{"compound": "second transition state in the aqueous cleavage of the Si-N bond of Si(NH2)F2-NHSiH3 (a cluster model of silicon nitride) by two HF", "system": "3 further explicit waters, etchant at 1 mol/L, its parts already together, associative path; at this point: Si-F forms and H transfer", "method": "ωB97M-V/SMD//B3LYP-D4", "Wiberg bond index of the Si–N bond to the leaving group": 0.77, "IAO net charge q(Si) of the central atom [e]": 1.93, "charge of the departing N atom in the intrinsic atomic orbital basis [e]": -1.18, "Wiberg bond index (WBI) for the incipient Si–F bond": 0.12}
{"compound": "the first transition state in the aqueous cleavage of the Si-N bond of Si(OH)3-NH2 (a cluster model of silicon nitride) by HF2⁻", "system": "1 further explicit water, etchant at 1 mol/L, associative path; at this point: Si-F forms and H transfer", "method": "ωB97M-V/SMD//B3LYP-D4", "Wiberg bond index of the Si–N bond to the leaving group": 0.76, "IAO net charge q(Si) of the central atom [e]": 1.87, "charge of the departing N atom in the intrinsic atomic orbital basis [e]": -1.03, "Wiberg bond index (WBI) for the incipient Si–F bond": 0.20}
{"compound": "second intermediate in the aqueous cleavage of the Si-N bond of SiF2-NH in the ring SiF2NH(SiH2NH)3 (a cluster model of silicon nitride) by HF2⁻", "system": "3 further explicit waters, etchant at 1 mol/L, associative path; at this point: adduct", "method": "ωB97M-V/SMD//B3LYP-D4", "Wiberg bond index of the Si–N bond to the leaving group": 0.81, "IAO net charge q(Si) of the central atom [e]": 1.94, "charge of the departing N atom in the intrinsic atomic orbital basis [e]": -1.18}
{"compound": "intermediate in the aqueous cleavage of the Si-N bond of SiF3-N(SiH3)2 (a cluster model of silicon nitride) by F⁻", "system": "no further explicit waters, etchant at 1 mol/L, associative path; at this point: adduct", "method": "ωB97M-V/SMD//B3LYP-D4", "Wiberg bond index of the Si–N bond to the leaving group": 0.72, "IAO net charge q(Si) of the central atom [e]": 2.00, "charge of the departing N atom in the intrinsic atomic orbital basis [e]": -1.34}
{"compound": "second transition state in the aqueous cleavage of the Si-N bond of Si(CH3)2(NH2)-NHSiH3 (a cluster model of SiCN) by HF with H3PO4", "system": "3 further explicit waters, etchant at 1 mol/L, its parts already together, associative path; at this point: H transfer", "method": "ωB97M-V/SMD//B3LYP-D4", "Wiberg bond index of the Si–N bond to the leaving group": 0.68, "IAO net charge q(Si) of the central atom [e]": 1.61, "charge of the departing N atom in the intrinsic atomic orbital basis [e]": -1.08}